[PBEsol on HSE06 geometries] corundum (Al₂O₃), Si–C complex (Si_Al–C_Al), charge +1, spin 1/2, about C3 symmetry, nucleus: Al with 6 O at 1.80 to 2.14 Å, 3.12 Å from the atom with the most spin, mean of 3 alike (remark: the isotropic part lacks core polarization): ²⁷Al isotropic hyperfine coupling constant = 21.8 MHz, ²⁷Al anisotropic hyperfine constant b (A∥ = a + 2b) = 1.64 MHz
[PBEsol on HSE06 geometries] AlN, Ti–S complex (Ti_Al–S_N), charge 0, spin 1, about C3v symmetry, nucleus: Al with 4 N at 1.89 to 1.93 Å, 4.35 Å from the atom with the most spin (remark: the isotropic part lacks core polarization): ²⁷Al isotropic hyperfine coupling constant = -1.65 MHz, ²⁷Al anisotropic hyperfine constant b (A∥ = a + 2b) = -0.09 MHz